Crystal, Case, Functional, Remark, "Core-level Ta 4f7/2 binding energy (from the Fermi level, calibrated to one measured line) [eV]", Core-level Ta 4f7/2 binding-energy shift (relative to the substrate's own line) [eV], Initial-state part of the Ta 4f7/2 shift (relative to the substrate's own line) [eV], Final-state (screening) part of the Ta 4f7/2 shift (relative to the substrate's own line) [eV]
adsorbate-free Ta(110), "surface Ta atom (bonded to H and 10 Ta; level with the adsorbate-free surface's top heavy atom; one of 2 alike) beside reacted OH (split into O (on Ta) and H (on Ta)), coverage = 0.81/nm2", r²SCAN ΔSCF on r²SCAN+rVV10 geometries, other products may be lower, 22.01, 0.45, 0.56, -0.11